Simulation summary

formula & symmetry & theory & remark & result \\
\hline
PdAu6In & I4/mmm & r²SCAN+D3(BJ)-ATM & - & volume per atom 17 A^3/atom \\
Fe3CoPt4 & P4/mmm & EAM (force field) & without LO-TO splitting & ω_max(Γ) 239 cm⁻¹ \\